We ran GGA-PBEsol on CoNi3 in R-3m and found that its bulk modulus is 236 GPa.